Q: What does r2SCAN give for AlGa<sub>4</sub>NAs<sub>4</sub> (space group R3m, no. 160)?
A: The unit-cell parameter a is 3.843 Å, the length of lattice vector c is 47.26 Å, the volumetric mass density is 5.105 g cm⁻³ and the mean distance to the closest neighbouring atom is 2.293 Å.

Q: What does HSE12s give for NbTa<sub>5</sub>Mo<sub>6</sub> (space group Immm, no. 71) (under +5.4% shear between [001] and [010])?
A: The DOS within ~0.4 eV of E<sub>F</sub> is 0.648 states/eV per atom.

Q: What does r2SCAN+D4 give for C<sub>3</sub>H<sub>6</sub>N<sub>8</sub> (space group P-1, no. 2) (under biaxial strain of +2% in the (001) plane, other dimensions fixed)?
A: The energy relative to the unstrained structure is 0.992 meV atom⁻¹ and the half-trace of the in-plane stress tensor (compression negative) is 0.869 GPa.

Q: What does RS-DDH give for C<sub>28</sub>H<sub>16</sub>N<sub>2</sub> (space group C2/c, no. 15) (under 4.5 GPa)?
A: The calculated E<sub>g</sub>^dir is 2.591 eV.

Q: What does MACE-MPA-0 (machine-learned potential) give for TiW<sub>2</sub>Ga<sub>3</sub> (space group Cmmm, no. 65)?
A: The minimum optical phonon frequency ω<sub>min</sub> at the Γ point (imaginary modes negative) is 50.99 cm^-1.

Task: estimate the LDA result for AgCNTe (space group Pnnm, no. 58).
Answer: electron band mass 0.41 m0

Q: What does rVV10 give for SiMnSe<sub>4</sub> (space group C2/m, no. 12) (-0.5% equibiaxial strain in (100))?
A: The net magnetic moment μ is 0.47 μB/atom.

Task: estimate the PBEsol result for Mn<sub>3</sub>Zn<sub>11</sub> (space group Immm, no. 71) (-3% equibiaxial strain in (001)).
Answer: maximum first-shell Zn–neighbour separation r<sub>max</sub> 2.814 Å and relative change in the (001) interplanar spacing 1.851 %

Task: estimate the BEEF-vdW result for Sn4Si9C (space group Cm).
Answer: enthalpy of formation 0.26 eV/atom

Q: What does r2SCAN give for LaKSeTe (space group R3m, no. 160)?
A: The mean atomic volume is 35.7 Å^3/atom.

Q: What does PBEsol give for SrLi<sub>2</sub>Ni (space group Cmcm, no. 63)?
A: The calculated bandgap energy is 0.00 eV.

Task: estimate the r2SCAN result for SrNiGe<sub>3</sub> (space group I4mm, no. 107).
Answer: enthalpy of formation -0.47 eV/atom